{"formula": "hexagonal SmPt2In", "sg": "P6_3/mmc", "xc": "DFT-PBE", "bulk modulus B [GPa]": 117}
{"formula": "rhombohedral AlU3O6(OH)6", "sg": "R-3", "xc": "r2SCAN+U", "bulk modulus B [GPa]": 54}